Calculated properties

Within DD-r2SCAN, a W-for-Hf substitution (W_Hf) in baddeleyite-type hafnia (net spin moment: 2 μB for charge -2, 1 μB for charge -3, metastable defect configuration for charge -2) (remark: one charge is never the lowest (negative U); the same atoms are lower as another defect; one vibration describes it poorly; the host also self-traps holes; such values missed their lab check) is found to have an emission linewidth at 0 K for hole capture by the -3 charge state of 0.44 eV.
The vacancy-Sb pair (V_Si–Sb_Si) in diamond cubic silicon (total magnetic moment 0 μB for q = +1 and 1 μB for q = 0) was studied in HISS (remark: the spin is unsure; such values missed their lab check), where its photoluminescence linewidth at 0 K for recombination of a conduction-band electron with the defect in charge state +1 equals 0.13 eV and its emission linewidth at 0 K for hole capture by the 0 charge state equals 0.12 eV.
A Cl-for-C substitution (Cl_C) in 4H-silicon carbide (at a hexagonal (h) C lattice site, total spin moment 1 μB in the +2 charge state and 0 μB in the +1 charge state) was studied in r2SCAN meta-GGA (remark: the spin is unsure; such values missed their lab check), where its photoluminescence linewidth at 0 K for recombination of a conduction-band electron with the defect in charge state +2 equals 0.30 eV and its emission linewidth at 0 K for hole capture by the +1 charge state equals 0.43 eV.
An Au-for-Si substitution (Au_Si) in β-silicon nitride (net spin moment: 0 μB for charge -1, 1 μB for charge -2, metastable defect configuration for charge -2) was studied in DD-r2SCAN (remark: the spin is unsure; a lower electronic state was found; such values missed their lab check), where its photoluminescence linewidth at 0 K for recombination of a conduction-band electron with the defect in charge state -1 equals 0.40 eV and its emission linewidth at 0 K for hole capture by the -2 charge state equals 0.41 eV.